When the aqueous cleavage of the Si-O bond of Si(CH3)(OH)2-OSiH3 (a cluster model of a low-k organosilicate) by HF2⁻ (6 further explicit waters, etchant at 1 mol/L, associative path) is calculated with ωB97M-V/C-PCM//B3LYP-D4 (remark: this method missed its lab check), the Gibbs energy of the reactant complex relative to the separated reactants (25 °C) is 18.8 kJ/mol, the Gibbs energy of the first transition state relative to the separated reactants (Si-F forms, 25 °C) is 69.0 kJ/mol, the Gibbs energy of the intermediate relative to the separated reactants (adduct, 25 °C) is 53.9 kJ/mol, the Gibbs energy of the second transition state relative to the separated reactants (Si-O breaks and H transfer, 25 °C) is 59.6 kJ/mol and the Gibbs energy of the product complex relative to the separated reactants (25 °C) is 13.0 kJ/mol.

When GaP (F-43m) with Mg on 1.56% of the Ga sites (3.9×10²⁰ cm⁻³) (periodic array of neutral dopants, at the undoped r2SCAN lattice, no spin-orbit coupling) is calculated with TASK on r2SCAN geometries (remark: not checked against measurements), the Fermi level below the valence band edge (undoped host with as many holes in rigid bands) is 0.145 eV and the density of states at the Fermi level (undoped host with as many holes in rigid bands) is 4e+21 per eV per cm³.